{"formula": "Sn2SiGe3", "sg": "Cm, no. 8", "xc": "PET-OMat-S (machine-learned potential)", "energy of formation [eV/atom]": 0.06}
{"formula": "SnGe2SiO8", "sg": "P2, no. 3", "xc": "GGA-PBEsol", "energy of formation [eV/atom]": -1.88}
{"formula": "ordered MoSe0.5Te1.5", "sg": "P3m1, no. 156", "xc": "r²SCAN", "remark": "doubtful: it includes the strain energy of another functional's geometry", "energy of formation [eV/atom]": -0.38}
{"formula": "SrPdZnGe2", "sg": "I-4m2, no. 119", "xc": "GGA-PBEsol", "energy of formation [eV/atom]": -0.64}
{"formula": "calcite-type AlBO3", "xc": "TPSS", "remark": "doubtful: it includes the strain energy of another functional's geometry", "energy of formation [eV/atom]": -2.78}
{"formula": "Ti2MoPt", "sg": "Fm-3m", "xc": "GGA-PBE", "energy of formation [eV/atom]": -0.64}
{"formula": "ScCr2", "sg": "P6_3/mmc, no. 194", "xc": "r²SCAN", "energy of formation [eV/atom]": 0.38}
{"formula": "Cd2Sn2S3Se", "sg": "Pm, no. 6", "xc": "GGA-PBEsol", "energy of formation [eV/atom]": -0.48}
{"formula": "GeSb2Te4", "sg": "I-4m2", "xc": "rVV10", "energy of formation [eV/atom]": 0.01, "expt.": "GeSb2Te4 (phase not stated): formation enthalpy -92 kJ/mol, or -0.136 eV/atom"}
{"formula": "ZrMoN2", "sg": "P-3m1, no. 164", "xc": "MACE-MPA-0 (machine-learned potential)", "energy of formation [eV/atom]": -0.74}
{"formula": "wurtzite LiCl", "xc": "PBE+D3", "remark": "doubtful: it includes the strain energy of another functional's geometry", "energy of formation [eV/atom]": -1.98, "expt.": "LiCl (Fm-3m): formation enthalpy -2.117 eV/atom (298 K)"}
{"formula": "SrAlSn", "sg": "P6_3/mmc, no. 194", "xc": "GGA-PBEsol", "energy of formation [eV/atom]": -0.48}
{"formula": "NbSb2O6", "sg": "Pbca", "xc": "r²SCAN", "energy of formation [eV/atom]": -1.87}
{"formula": "Ag2In", "sg": "P6_3/mmc, no. 194", "xc": "DFT-LDA", "remark": "doubtful: it includes the strain energy of another functional's geometry", "energy of formation [eV/atom]": 0.02}
{"formula": "Sr2SnPbO6", "sg": "Fm-3m, no. 225", "xc": "r²SCAN", "energy of formation [eV/atom]": -2.15}
{"formula": "Pb3SnF10", "sg": "Pmmm, no. 47", "xc": "GGA-PBE", "energy of formation [eV/atom]": -2.30}
{"formula": "Pd2NiSi6", "sg": "I4/mmm, no. 139", "xc": "r²SCAN", "energy of formation [eV/atom]": -0.21}
{"formula": "Ag2Li2Cl3Br", "sg": "Pmm2, no. 25", "xc": "PBE+D3", "remark": "doubtful: it includes the strain energy of another functional's geometry", "energy of formation [eV/atom]": -1.17}
{"formula": "WRuIr2O8", "sg": "Pmmm, no. 47", "xc": "TPSS", "remark": "doubtful: it includes the strain energy of another functional's geometry", "energy of formation [eV/atom]": -1.10}
{"formula": "Cs2LuTa2O8", "sg": "P4/mmm, no. 123", "xc": "GGA-PBE", "energy of formation [eV/atom]": -2.43}
{"formula": "ThGa", "sg": "R-3m", "xc": "PET-OMat-S (machine-learned potential)", "remark": "doubtful: it relaxed to a cell whose proportions differ from the given one's by over 8%", "energy of formation [eV/atom]": -0.28}
{"formula": "YTaO2S2", "sg": "R-3m, no. 166", "xc": "GGA-PBEsol", "energy of formation [eV/atom]": -2.05}
{"formula": "Gd2SeS", "sg": "R-3m", "xc": "GGA-PBEsol", "energy of formation [eV/atom]": -2.08}
{"formula": "Co10B4CTe", "sg": "I422, no. 97", "xc": "GGA-PBE", "energy of formation [eV/atom]": -0.05}